Task: estimate the r2SCAN result for PbLiCsF6 (space group P312).
Answer: static dielectric constant 5.6